DFT results

With r2SCAN+rVV10, we obtain for C5H6AgClN4O6 in P-1 a 2p orbital population per N atom (occupied states) of 3.3, a DOS-weighted average of E − E_VBM over occupied N 2p states of -5.05 eV, a 1s orbital population per H atom (occupied states) of 0.5, a DOS-weighted average of E − E_VBM over occupied H 1s states of -7.23 eV, a 3p orbital population per Cl atom (occupied states) of 1.4 and a DOS-weighted average of E − E_VBM over occupied Cl 3p states of -8.55 eV.